[Ru(NO3)2(OH)(H2O)3] (solvent: water) (octahedral, doublet, ligand bound by 2 O; ligand, in any protonation state: nitrate) was studied in B3LYP-D4/C-PCM with no outer waters, where its shortest ruthenium–ligand oxygen bond distance equals 2.035 Å, its longest Ru–O_L bond length equals 2.108 Å, its Ru–O(hydroxide) bond distance equals 1.920 Å, its shortest ruthenium–water bond length equals 2.074 Å and its greatest ruthenium–oxygen bond length to an aqua ligand equals 2.108 Å.